Calculated properties

r2SCAN + SOC predicts that NaGdO2 in #141 has a mL(Gd) with spins along the c direction of 0.016 μB and an orbital magnetic moment of gadolinium with spins along the a axis of 0.017 μB.